Simulation summary

Calculations on BeCd3S4 (I-42m) (+2% strain along the [110] axis, no transverse cell relaxation) with AM05 yield a harmonic average of the effective mass of holes over crystal directions of 0.393 m0.

With PBEsol, we obtain for V4Co5Sb5 (I-4) (remark: doubtful) a harmonic average of the effective mass of holes over crystal directions of 1.723 m0.